Task: estimate the HSE result for In4AlP3Sb2 [Imm2] (at 8 GPa).
Answer: lowest optical phonon frequency at Γ (imaginary shown as negative) 19.32 cm⁻¹

Q: What does vdW-DF-C09 give for TiV2Ru [F-43m]?
A: The calculated energy band gap is 0.00 eV.